First-principles data

InSbNi2O6 (R3), +2% biaxial strain in the (0001) plane by DFT-PBEsol -> magnetic moment 0.00 μB per atom
TaMnPb2Si2 (C2/m) by SCAN -> magnetic moment 0.59 μB per atom
Mn2Sb2O7 (Fd-3m) by PBE+U -> magnetic moment 0.00 μB per atom
MnCo2O4 (I41/amd) by DFT-PBE -> magnetic moment 0.00 μB per atom; vs experiment: MnCo2O4 (spinel, Fd-3m): saturation moment per atom = 0.014 μB (0 K, approximate)